DFT results

Calculations on orthorhombic AsOF (Pna2<sub>1</sub>, No. 33) with r²SCAN+rVV10 yield an elastic constant (C11) of 14.0 GPa, an elastic constant (C12) of 8.4 GPa, an elastic constant (C13) of 6.4 GPa, an elastic constant (C22) of 26.2 GPa, an elastic constant (C23) of 9.2 GPa and an elastic constant (C33) of 27.8 GPa.

With DFT-HSE06, we obtain for tetragonal Cu<sub>2</sub>InGaS<sub>4</sub> (I-4, No. 82) a calculated least direct gap of 1.67 eV and a calculated band gap with spin-orbit coupling of 1.66 eV.

With DFT-r2SCAN, we obtain for tetragonal CrPd<sub>6</sub>In (P4/mmm, No. 123) an elastic constant (C11) of 196 GPa, an elastic constant (C12) of 147 GPa, an elastic constant (C13) of 147 GPa, an elastic constant (C33) of 195 GPa, an elastic constant (C44) of 77.3 GPa and an elastic constant (C66) of 79.7 GPa.

With DFT-r2SCAN, we obtain for K2PdS8O26 (P-1) an electron mass (along b) of 43 m_e.